Calculated properties

crystal  system  theory  remark  barrier height for polarization switching [meV per formula unit]  energy difference between the reversed and initial states at fixed dopant positions [meV per formula unit]  ferroelectric polarization P_s along c, half of the total reversal 2P_s [μC/cm²]
GaN (wurtzite), Mg content 8.33% and Ti content 8.33% of cation sites  zero external stress, single Ga40Mg4Ti4N48 SQS cell, concerted ferroelectric switching via layered hexagonal geometry  r²SCAN+rVV10  not checked against measurements  350.9  3.2  130.9